Simulation summary

1. S-doped GaAs (F-43m, 8.1×10²⁰ cm⁻³, 3.7% of As sites substituted), neutral dopants in a periodic supercell, undoped r2SCAN lattice parameters, without SOC: DFT-r2SCAN (remark: the same calculation in HSE06 missed its lab check; the sampled k-points may miss some valleys) m*_opt (electrons) 0.227 m0, bare plasma energy 2.22 eV
2. N-doped 3C-SiC (F-43m) with 6.25% of the C sites substituted (3.0×10²¹ cm⁻³), neutral dopants in a periodic supercell, undoped r2SCAN lattice parameters, without SOC: DFT-r2SCAN (remark: the same calculation in HSE06 missed its lab check) m*_opt (electrons) 0.411 m0, bare plasma energy 3.18 eV
3. S-doped InP (F-43m, 7.3×10²⁰ cm⁻³, 3.7% of P sites substituted), periodic dopant array, charge state q = 0, cell fixed to the undoped r2SCAN+rVV10 lattice, no SOC: DFT-r2SCAN (remark: the same calculation in HSE06 missed its lab check; the sampled k-points may miss some valleys) m*_opt (electrons) 0.288 m0, bare plasma energy 1.87 eV
4. Sn-doped InAs (F-43m, 6.6×10²⁰ cm⁻³, 3.7% of In sites substituted), periodic dopant array, charge state q = 0, cell fixed to the undoped r2SCAN+rVV10 lattice, no SOC: HSE06 on r2SCAN geometries (remark: this method missed its lab check; the sampled k-points may miss some valleys) m*_opt (electrons) 0.235 m0, bare plasma energy 1.96 eV
5. Bi-doped SiGe (F-43m, 2.2×10²⁰ cm⁻³, 0.926% of Si sites substituted), ordered alloy, periodically repeated neutral dopants, lattice constants fixed at the undoped r2SCAN values, no SOC: LAK on r2SCAN geometries (remark: the same calculation in HSE06 missed its lab check) m*_opt (electrons) 0.321 m0, bare plasma energy 0.966 eV
6. Se-doped InP (F-43m, 7.3×10²⁰ cm⁻³, 3.7% of P sites substituted), periodic dopant array, charge state q = 0, cell fixed to the undoped r2SCAN+rVV10 lattice, no SOC: TASK on r2SCAN geometries (remark: the same calculation in HSE06 missed its lab check; the sampled k-points may miss some valleys) m*_opt (electrons) 0.296 m0, bare plasma energy 1.84 eV
7. Sn-doped InAs (F-43m, 2.8×10²⁰ cm⁻³, 1.56% of In sites substituted), periodic dopant array, charge state q = 0, cell fixed to the undoped r2SCAN+rVV10 lattice, no SOC: DFT-r2SCAN (remark: the same calculation in HSE06 missed its lab check; the sampled k-points may miss some valleys) m*_opt (electrons) 0.244 m0, bare plasma energy 1.25 eV
8. Ge (Fd-3m) with P on 3.12% of the Ge sites (1.4×10²¹ cm⁻³), periodic array of neutral dopants, at the undoped r2SCAN lattice, no spin-orbit coupling, conduction band edge taken at L: HSE06 on r2SCAN geometries (remark: this method missed its lab check; the sampled k-points may miss some valleys) m*_opt (electrons) 0.206 m0, bare plasma energy 3.03 eV